Computed values

Task: estimate the r²SCAN + T-matrix and Boltzmann transport result for Ca on Si's site in 3C-SiC [F-43m] (charge -1, 1 unpaired electron, no free-carrier scattering, 1e20 defects/cm³) (remark: this method missed its lab check on dopants that give free carriers; the defect's scattering is probably a little low; leaves out scattering by the defect's spin or reorientation; may not be converged in the phonon mesh).
Answer: lattice thermal conductivity κL at 200 K 314 W/m-K, lattice thermal conductivity κL at 400 K 174 W/m-K and lattice thermal conductivity κL at 600 K 124 W/m-K

Task: estimate the PBEsol (partly with r²SCAN force constants) + T-matrix and Boltzmann transport result for B on Si's site in zinc-blende GeSi [F-43m] (ordered model, charge -1, no free-carrier scattering, 1e20 defects/cm³) (remark: the same calculation in r2SCAN missed its lab check on dopants that give free carriers; the real, disordered material conducts heat much less well).
Answer: lattice thermal conductivity κL at 200 K 131 W/m-K, lattice thermal conductivity κL at 400 K 64.5 W/m-K and lattice thermal conductivity κL at 600 K 42.2 W/m-K

Q: What does r²SCAN + T-matrix and Boltzmann transport give for Be_Ga in GaN (gallium nitride) (charge state -1, free-carrier scattering neglected, defect concentration 1 × 10²⁰ cm⁻³, directionally averaged) (remark: this method missed its lab check on dopants that give free carriers; the defect's scattering is probably a little low)?
A: The lattice thermal conductivity κL at 200 K is 250 W/m-K, the lattice thermal conductivity κL at 400 K is 118 W/m-K and the lattice thermal conductivity κL at 600 K is 79.7 W/m-K.

Task: estimate the PBEsol (partly with r²SCAN force constants) + T-matrix and Boltzmann transport result for As_B in cubic boron phosphide (neutral, defect concentration 1 × 10²⁰ cm⁻³) (remark: the same calculation in r2SCAN missed its lab check; rough, as its electronic state depends on the k-points).
Answer: lattice thermal conductivity κL at 200 K 205 W/m-K, lattice thermal conductivity κL at 400 K 111 W/m-K and lattice thermal conductivity κL at 600 K 82.4 W/m-K

Task: estimate the r²SCAN + T-matrix and Boltzmann transport result for W_Al in AlN (aluminum nitride) (q = +1, S = 2/2, n_def = 1×10²⁰ cm⁻³, without phonon–carrier scattering, orientational average) (remark: this method missed its lab check on dopants that give free carriers; the defect's scattering is probably a little low; leaves out scattering by the defect's spin or reorientation).
Answer: lattice thermal conductivity κL at 200 K 133 W/m-K, lattice thermal conductivity κL at 400 K 90.0 W/m-K and lattice thermal conductivity κL at 600 K 67.5 W/m-K

Task: estimate the PBEsol (partly with r²SCAN force constants) + T-matrix and Boltzmann transport result for Zn_In in cubic indium oxide (In site with C2 symmetry, charge state -1, free-carrier scattering neglected, defect concentration 1 × 10²⁰ cm⁻³) (remark: the same calculation in r2SCAN missed its lab check on dopants that give free carriers; the defect's scattering is probably a little low).
Answer: lattice thermal conductivity κL at 200 K 20.7 W/m-K, lattice thermal conductivity κL at 400 K 8.96 W/m-K and lattice thermal conductivity κL at 600 K 5.97 W/m-K

Task: estimate the PBEsol (partly with r²SCAN force constants) + T-matrix and Boltzmann transport result for S_O in α-alumina [#167] (direction-averaged, at a neutral defect density of 1e20 cm^-3) (remark: the same calculation in r2SCAN missed its lab check).
Answer: lattice thermal conductivity κL at 200 K 54.8 W/m-K, lattice thermal conductivity κL at 400 K 22.4 W/m-K and lattice thermal conductivity κL at 600 K 14.8 W/m-K

Task: estimate the PBEsol (partly with r²SCAN force constants) + T-matrix and Boltzmann transport result for Si_Al in AlAs (aluminum arsenide) (charge state +1, free-carrier scattering neglected, defect concentration 1 × 10²⁰ cm⁻³) (remark: the same calculation in r2SCAN missed its lab check on dopants that give free carriers; the defect's scattering is probably a little low).
Answer: lattice thermal conductivity κL at 200 K 89.6 W/m-K, lattice thermal conductivity κL at 400 K 41.4 W/m-K and lattice thermal conductivity κL at 600 K 25.7 W/m-K

Q: What does r²SCAN + T-matrix and Boltzmann transport give for hafnium vacancies in baddeleyite-type hafnium oxide (charge state -4, free-carrier scattering neglected, defect concentration 1 × 10²⁰ cm⁻³, directionally averaged) (remark: this method missed its lab check on dopants that give free carriers; the defect's scattering is probably a little low; the change in the bonds probably reaches beyond the atoms calculated; the host's anharmonic force constants fit less well than usual; a lower structure may have been missed; this charge state may not be the stable one)?
A: The lattice thermal conductivity κL at 200 K is 11.0 W/m-K, the lattice thermal conductivity κL at 400 K is 6.78 W/m-K and the lattice thermal conductivity κL at 600 K is 5.06 W/m-K.

Task: estimate the PBEsol (partly with r²SCAN force constants) + T-matrix and Boltzmann transport result for H on Sb's site in zinc-blende GaSb [F-43m] (charge -2, H relaxed off the site, like an interstitial beside a vacancy, no free-carrier scattering, 1e20 defects/cm³) (remark: the same calculation in r2SCAN missed its lab check on dopants that give free carriers; the defect's scattering is probably a little low; from a small supercell, whose images affect the defect strongly; the host's gap nearly or wholly closes in this functional; rough, as an atom is too loosely held to be harmonic).
Answer: lattice thermal conductivity κL at 200 K 7.56 W/m-K, lattice thermal conductivity κL at 400 K 5.32 W/m-K and lattice thermal conductivity κL at 600 K 4.18 W/m-K

Q: What does PBEsol (partly with r²SCAN force constants) + T-matrix and Boltzmann transport give for B_P in InP (indium phosphide) (charge state -2, free-carrier scattering neglected, defect concentration 1 × 10²⁰ cm⁻³) (remark: the same calculation in r2SCAN missed its lab check on dopants that give free carriers; the defect's scattering is probably a little low)?
A: The lattice thermal conductivity κL at 200 K is 47.1 W/m-K, the lattice thermal conductivity κL at 400 K is 23.2 W/m-K and the lattice thermal conductivity κL at 600 K is 14.6 W/m-K.

Q: What does r²SCAN + T-matrix and Boltzmann transport give for As_O in MgO (magnesium oxide) (charge state -1, free-carrier scattering neglected, defect concentration 1 × 10²⁰ cm⁻³) (remark: this method missed its lab check on dopants that give free carriers; the defect's scattering is probably a little low)?
A: The lattice thermal conductivity κL at 200 K is 51.0 W/m-K, the lattice thermal conductivity κL at 400 K is 27.7 W/m-K and the lattice thermal conductivity κL at 600 K is 19.1 W/m-K.